Calculated properties

crystal & method & result \\
\hline
cubic C(110) grown on orthorhombic InS(100), coincidence cell 3 & r2SCAN+rVV10 & shortest distance across 1.93 Å \\
orthorhombic Y$_{3}$Ge$_{5}$(010) grown on monoclinic TaON(100) & r2SCAN+rVV10 & shortest distance across 2.18 Å; interface dipole -1.53 eV \\